DFT results

CuSiAsSe (No. 160); DFT-r2SCAN; wavenumber of the lowest-lying optical phonon at the Brillouin zone centre (negative if imaginary) 64.28 cm-1
Sn₃InO (No. 221), (001)-plane biaxial strain: +2%; DFT-r2SCAN; ρ 6.847 g cm⁻³; mean nearest-neighbour (NN) spacing 2.641 Å; shortest Sn–X distance (X in the first shell) 2.396 Å; maximum first-shell bond length around tin 2.482 Å; strain along the (001) plane normal -1.545 %
Ti₅Nb (No. 191); PET-OMat-S (machine-learned potential); c44 20.76 GPa; maximum phonon frequency at Γ (simulation cell) 281.5 cm-1; Poisson's ratio (Voigt–Reuss–Hill average) 0.362; longitudinal sound velocity v_l (polycrystalline) 5.601 km/s; polycrystalline transverse sound velocity 2.607 km/s; elastic Debye temperature θ_D 337.1 K
CsRbV₂N₄ (No. 216), +1% uniaxial strain parallel to [110]; DFT-r2SCAN (remark: without LO-TO splitting); highest phonon wavenumber at q = 0 (without LO–TO splitting) 1055 cm-1
Sr2PtH4 (I4/mmm); DFT-r2SCAN; ΔH_f -0.71 eV/atom
AgPb₂Br₅ (No. 15); DFT (LDA); computed electronic band gap 1.83 eV
CdNbPt₂ (No. 123); DFT-PBEsol (remark: without LO-TO splitting); highest phonon wavenumber at q = 0 (without LO–TO splitting) 230 cm-1
CuHf3N4 (Pm-3m); DFT-HSE06; density of states N(E) averaged over approximately E_F ± 0.2 eV 0.254 states/eV per atom; VRH shear modulus G 151.3 GPa; Hill Young's modulus E_H 381.2 GPa; c11 484.2 GPa; c12 154.4 GPa; c44 142.9 GPa